Calculated properties

Within transition-state theory on optB88-vdW//r²SCAN+rVV10, the reaction Mo(CO)6 → Mo(CO)5* + CO on β-Si3N4(0001) with 6.0 OH/nm² and 6.0 NH/nm² (1.50 nm² periodic slab, gas held at 10 Pa) (remark: r2SCAN+rVV10 missed its lab check on sticking probabilities; the slab has a lower form) is found to have a Arrhenius activation energy of the reaction from the adsorbed state (250 °C) of 1.43 eV, a log10 of the rate constant of the reaction from the adsorbed state in s⁻¹ (250 °C) of -0.5, a log10 of the reverse rate constant in s⁻¹ (250 °C) of 8.3 and a log10 of the reaction probability per collision (250 °C) of -12.0. Within transition-state theory on rev-vdW-DF2//r²SCAN+rVV10, the reaction RuO4 → RuO4* (between the inhibitors) at a full inhibitor layer of benzenethiol (bound by PhSH → C6H5S* + ½ H2; 5.4 per nm²), less one molecule per cell, on Cu (111), bare (1.48 nm² periodic slab, gas held at 10 Pa) (remark: not checked against measurements; from a constrained structure, not a true saddle; the adsorbed precursor is ionized, so this holds only at about one per cell; the inhibitors move aside, over an unknown barrier; the top may be a constrained point on the way into the layer; with estimated vibrations) is found to have a Arrhenius activation energy of the reaction from the adsorbed state (250 °C) of 0.98 eV and a log10 of the rate constant of the reaction from the adsorbed state in s⁻¹ (250 °C) of 2.6. Within transition-state theory on optB88-vdW//r²SCAN+rVV10, the reaction O-H* + AlMe3 → O-AlMe2* + CH4 (AlMe3 = trimethylaluminium) at a full inhibitor layer of acetic acid (bound by AcOH + OH* → C2H3O2* + H2O; 3.4 per nm²), less one molecule per cell, on OH-terminated amorphous SiO2 (4.1 OH nm⁻²) (1.45 nm² periodic slab, gas held at 10 Pa) (remark: not checked against measurements; one patch of a glass that a learned potential made; the slab has a lower form; with estimated vibrations) is found to have a Arrhenius activation energy of the reaction from the adsorbed state (250 °C) of 0.60 eV, a log10 of the rate constant of the reaction from the adsorbed state in s⁻¹ (250 °C) of 7.3, a log10 of the reverse rate constant in s⁻¹ (250 °C) of -6.2, a Arrhenius activation energy of desorption of the gaseous product (250 °C) of 0.08 eV, a log10 of the rate constant of desorption of the gaseous product in s⁻¹ (250 °C) of 12.1 and a log10 of the reaction probability per collision (250 °C) of -0.7. The reaction Ru(EtCp)2 → C14H17Ru* + H* (by C-H scission; Ru(EtCp)2 = bis(ethylcyclopentadienyl)ruthenium) at a full inhibitor layer of aniline (bound by aniline + OH* → C6H6N* + H2O; 3.6 per nm²) on wz-CoO(0001) with 5.7 bridging OH nm⁻², as a model of the native oxide on cobalt (1.40 nm² periodic slab, gas held at 10 Pa) was studied in transition-state theory on HSE06-D3(BJ)//r²SCAN+rVV10 (remark: not checked against measurements; an unconfirmed saddle; with estimated vibrations), where its Arrhenius activation energy of the reaction from the adsorbed state (250 °C) equals 1.72 eV, its log10 of the rate constant of the reaction from the adsorbed state in s⁻¹ (250 °C) equals -3.4 and its log10 of the forward rate per site in s⁻¹, ignoring the reverse reaction (250 °C) equals -10.3. Within transition-state theory on r²SCAN+rVV10, the reaction SiH2(NEt2)2 → SiH(NEt2)2* + H* (SiH2(NEt2)2 = bis(diethylamino)silane) at a full inhibitor layer of aniline (bound by aniline → C6H6N* + ½ H2; 2.6 per nm²), less one molecule per cell, on Mo (110), bare (1.54 nm² periodic slab, gas held at 10 Pa) (remark: not checked against measurements; with estimated vibrations) is found to have a Arrhenius activation energy of the reaction from the adsorbed state (250 °C) of 0.23 eV, a log10 of the prefactor of the reaction from the adsorbed state in s⁻¹ (250 °C) of 13.1, a log10 of the rate constant of the reaction from the adsorbed state in s⁻¹ (250 °C) of 10.8, a log10 of the reverse rate constant in s⁻¹ (250 °C) of 10.4 and a log10 of the reaction probability per collision (250 °C) of 0.0. The reaction HfCp(NMe2)3 → C11H22HfN3* + H* (by C-H scission; HfCp(NMe2)3 = (cyclopentadienyl)tris(dimethylamido)hafnium) at a full inhibitor layer of ethanethiol (bound by EtSH → C2H5S* + ½ H2; 6.3 per nm²), less one molecule per cell, on Ru (0001), bare (1.57 nm² periodic slab, gas held at 10 Pa) was studied in transition-state theory on rev-vdW-DF2//r²SCAN+rVV10 (remark: not checked against measurements; an unconfirmed saddle; the inhibitors move aside, over an unknown barrier; with estimated vibrations), where its Arrhenius activation energy of the reaction from the adsorbed state (250 °C) equals 1.86 eV, its log10 of the rate constant of the reaction from the adsorbed state in s⁻¹ (250 °C) equals -9.5 and its log10 of the reaction probability per collision (250 °C) equals -24.0. Within transition-state theory on optB88-vdW//r²SCAN+rVV10, the reaction [C4H10O3P]* + Mo(cht)(CO)3 → [C4H10O3P]Mo(cht)(CO)2* + CO (Mo(cht)(CO)3 = tricarbonyl(cycloheptatriene)molybdenum) at a full inhibitor layer of butylphosphonic acid (bound by BuPO3H2 → PC4H10O3* + ½ H2; 5.6 per nm²), less one molecule per cell, on clean TiN(100) (1.78 nm² periodic slab, gas held at 10 Pa) (remark: not checked against measurements; a higher saddle may lie on the way; a spectator ligand has slipped on or left its metal; its electronic state is in doubt; with estimated vibrations) is found to have a Arrhenius activation energy of the reaction from the adsorbed state (250 °C) of 3.42 eV and a log10 of the rate constant of the reaction from the adsorbed state in s⁻¹ (250 °C) of -22.1. Within transition-state theory on r²SCAN+rVV10, the reaction Mo(CO)6 → Mo(CO)5* + CO* at a full inhibitor layer of 1,3-dimethylimidazol-2-ylidene (bound by IMe → C5H7N2* + ½ H2; 3.4 per nm²) on W (110), bare (1.48 nm² periodic slab, gas held at 10 Pa) (remark: not checked against measurements; from a constrained structure, not a true saddle; other bonds change too; the top may be a constrained point on the way into the layer; with estimated vibrations) is found to have a Arrhenius activation energy of the reaction from the adsorbed state (250 °C) of 0.15 eV, a log10 of the prefactor of the reaction from the adsorbed state in s⁻¹ (250 °C) of 12.1, a log10 of the rate constant of the reaction from the adsorbed state in s⁻¹ (250 °C) of 10.6, a log10 of the reverse rate constant in s⁻¹ (250 °C) of -10.9 and a log10 of the reaction probability per collision (250 °C) of -1.7. The reaction [C4H9O]* + Ru(tmm)(CO)3 → [C4H9O]Ru(tmm)(CO)2* + CO (Ru(tmm)(CO)3 = tricarbonyl(trimethylenemethane)ruthenium) at a full inhibitor layer of butanal (bound by butanal + H* → C4H9O*; 3.0 per nm²) on hydroxylated monoclinic ZrO2(-111), with 4.5 bridging OH per nm² (1.33 nm² cell, gas at 10 Pa) was studied in transition-state theory on ωB97M-V//r²SCAN+rVV10 (remark: not checked against measurements; an unconfirmed saddle; with estimated vibrations), where its Arrhenius activation energy of the reaction from the adsorbed state (250 °C) equals 1.79 eV, its log10 of the rate constant of the reaction from the adsorbed state in s⁻¹ (250 °C) equals -4.1, its log10 of the reverse rate constant in s⁻¹ (250 °C) equals 12.5 and its log10 of the reaction probability per collision (250 °C) equals -16.2. The reaction O-H* + HfCp(NMe2)3 → O-Hf(C5H5)(NMe2)2* + HNMe2 (HfCp(NMe2)3 = (cyclopentadienyl)tris(dimethylamido)hafnium) at a full inhibitor layer of butanethiol (bound by BuSH + OH* → C4H9S* + H2O; 3.3 per nm²), less one molecule per cell, on OH-terminated amorphous HfO2 (6.7 OH nm⁻²) (1.19 nm² periodic slab, gas held at 10 Pa) was studied in transition-state theory on r²SCAN+rVV10 (remark: not checked against measurements; an unconfirmed saddle; one patch of a glass that a learned potential made; with estimated vibrations), where its Arrhenius activation energy of the reaction from the adsorbed state (250 °C) equals 0.02 eV, its log10 of the prefactor of the reaction from the adsorbed state in s⁻¹ (250 °C) equals 11.5, its log10 of the rate constant of the reaction from the adsorbed state in s⁻¹ (250 °C) equals 11.3 and its log10 of the reaction probability per collision (250 °C) equals -2.6. The reaction [C2H5S]* + MoCl5 → Cl* + [C2H5S]MoCl4 at a full inhibitor layer of ethanethiol (bound by EtSH + OH* → C2H5S* + H2O; 4.5 per nm²) on OH-terminated amorphous Al2O3 (7.2 OH nm⁻²) (1.11 nm² periodic slab, gas held at 10 Pa) was studied in transition-state theory on rev-vdW-DF2//r²SCAN+rVV10 (remark: not checked against measurements; from a constrained structure, not a true saddle; one patch of a glass that a learned potential made; the slab has a lower form; with estimated vibrations), where its Arrhenius activation energy of the reaction from the adsorbed state (400 °C) equals 0.41 eV, its log10 of the rate constant of the reaction from the adsorbed state in s⁻¹ (400 °C) equals 10.2, its log10 of the reverse rate constant in s⁻¹ (400 °C) equals 10.0 and its log10 of the reaction probability per collision (400 °C) equals -2.2. The reaction MoCl5 → MoCl4* + Cl* at a full inhibitor layer of trimethoxy(propyl)silane (bound by Si(nPr)(OMe)3 → SiC6H15O3* + ½ H2; 1.8 per nm²), less one molecule per cell, on Pt (111), bare (1.67 nm² periodic slab, gas held at 10 Pa) was studied in transition-state theory on r²SCAN+rVV10 (remark: not checked against measurements; with estimated vibrations), where its Arrhenius activation energy of the reaction from the adsorbed state (400 °C) equals 0.26 eV, its log10 of the prefactor of the reaction from the adsorbed state in s⁻¹ (400 °C) equals 13.2, its log10 of the rate constant of the reaction from the adsorbed state in s⁻¹ (400 °C) equals 11.3, its log10 of the reverse rate constant in s⁻¹ (400 °C) equals 11.0 and its log10 of the forward rate per site in s⁻¹, ignoring the reverse reaction (400 °C) equals 4.1.